Computed values

Formula, System, Functional, Remark, BE(C 1s) relative to E_vac of the surface prior to adsorption (single-line experimental calibration) [eV], C 1s binding energy shift relative to the substrate peak [eV]
unpassivated diamond (100) 2×1 with symmetric dimers, "C atom (in CH3; bonded to 3 H, and to C of the surface) of reacted SiMe3Cl (split into C2H6ClSi (on C) and CH3 (on C)), adsorption density 0.99 nm⁻²", HSE06 ΔSCF on r2SCAN+rVV10 geometries, "its lab check passed, but had no case like this; other products may be lower", 289.83, -1.17